DFT results

When a sheet of BaPb2C2O6F2 (R-3m) (1 layer) is calculated with HSE12s, the EA is 1.08 eV.
When a sheet of monoclinic Pt₂S₂Se₄Zr (#8) (N = 2 layers) is calculated with optB88-vdW (remark: doubtful), the IP is 5.76 eV.